Calculated properties

| compound | symmetry | method | remark | NiSn2–NiIn2 mixing energy (Fm-3m endmembers as reference) [meV atom⁻¹] |
|---|---|---|---|---|
| Ni4In5Sn3 | No. 215 | LDA | doubtful | -21.24 |